First-principles data

When the oxidative addition Rh(acac)(cod)(g) + CH3OH(g) → RhH(CH3O)(acac)(cod)(g) (acac: acetylacetonate, cod: 1,5-cyclooctadiene) is calculated with ωB97X-D3(BJ), the Rh Hirshfeld charge (first reactant) is 0.34 e, the O–H bond length (reacting bond, second reactant) is 0.96 Å, the BO_Mayer(O–H) of the reacting bond in reactant 2 is 0.98 and the O Hirshfeld charge (reactant 2) is -0.26 e. We ran ωB97X-D3(BJ) on the gas-phase reaction of Rh(C2H4)2(acac) with H2S to give RhH(C2H4)2(acac)(SH) (acac: acetylacetonate) and found that its Rh Hirshfeld charge (first reactant) is 0.36 e, its S–H bond length (reacting bond, second reactant) is 1.34 Å, its BO_Mayer(S–H) of the reacting bond in reactant 2 is 0.99 and its S Hirshfeld charge (reactant 2) is -0.13 e.